DFT results

Formula & Space group & System & Theory & Lowest zone-center optical phonon frequency (negative if imaginary) [cm-1] \\
\hline
hexagonal MoWTe$_{4}$ & P$\bar{6}$m2 & - & rVV10 & 21.97 \\
hexagonal B$_{2}$NP & P$\bar{6}$m2 & 1 GPa & GFN1-xTB (tight binding) & -478.2 \\
trigonal In$_{2}$AlAsSb$_{2}$ & P3m1 & 2 GPa & DFT (PBEsol) & 26.28 \\
trigonal SnGe$_{3}$ & P$\bar{3}$m1 & ε$_{biax}$ = +4.5% in the (0001) plane & DFT (r2SCAN) & 40.22 \\